[PBE0] rutile SnO2 (P42/mnm), Mg on Sn's site (remark: the host may rearrange around Mg_Sn(+1)): (0/+) defect level above the top of the valence band = 0.80 eV
[r2SCAN with HSE06 band edges] Sc4SeS5 (C2/m), S vacancy, site 4i at 0.34 0 0.67, in the growth that favours it most (remark: further charges may be stable): formation energy for E_F in the middle of the band gap = -0.91 eV
[DFT (r2SCAN)] Y₂CS (01-12) surface (R-3m, #166), top layer Y, then CS, from the bulk band edges (remark: The ionisation energy lies outside the usual range, so it may be wrong): conduction band minimum below the vacuum level = 1.65 eV
[hybrid DFT (HSE06)] Ba2SnTe2S2 (P21/m), (10-1) surface, ending in Ba over Te, from the bulk band edges: ionization potential (IP) = 4.47 eV